Calculations on MgYCuP2 in P3m1, #156 with PET-OMat-S (machine-learned potential) yield a lowest optical phonon at the zone centre (negative if imaginary) of 82.66 cm⁻¹.

With LDA, we obtain for Ca(Pt) in MoPt2-type WPt2 (doped with 25% calcium) a density of states within about 0.4 eV of the Fermi level of 0.723 states/eV per atom.